SnCr<sub>4</sub>Se<sub>8</sub> in #216 / r²SCAN / Cr-site μ<sub>spin</sub> magnitude (incl. SOC) 2.92 μB / total spin magnetic moment with spin-orbit coupling 11.95 μB per formula unit
Ga<sub>4</sub>Pd<sub>3</sub>La in #123 / r²SCAN / ρλ product along the least favorable axis 21.8 ×10⁻¹⁶ Ω m²
Nb<sub>3</sub>Sr<sub>4</sub>O<sub>10</sub> in #139 / r²SCAN / first-neighbor distance r(Nb–O) 2.00 Å / first-neighbor distance r(Sr–O) 2.42 Å
Ga<sub>6</sub>Hf<sub>10</sub>C in #162 / r²SCAN / imaginary part of the interband dielectric function at 3 eV 13 / imaginary part of the interband dielectric function at 5 eV 8.3
PbN₂Br₂ in C2/m / r2SCAN+SOC / spin-splitting energy ΔE (VB) 0.00 meV / linear spin-splitting coefficient for holes 0.00 eV Å / energy separation of the spin-split conduction bands 0.00 meV / spin-splitting parameter α of the conduction band 0.00 eV Å
TiZr<sub>4</sub>HfSi<sub>4</sub> in #83 / r²SCAN / enthalpy of formation -0.90 eV/atom
K<sub>2</sub>O<sub>2</sub>F<sub>2</sub> in #14 / r²SCAN / hole effective mass along the b axis 3.4 m_e / m<sub>h</sub>* along c 3.4 m_e
IrNiLa<sub>2</sub> in #38 / r²SCAN / mean Bader basin volume V<sub>Bader</sub> of La 22.7 Å³ / mean Bader basin volume V<sub>Bader</sub> of Ni 20.7 Å³ / mean Bader basin volume V<sub>Bader</sub> of Ir 27.6 Å³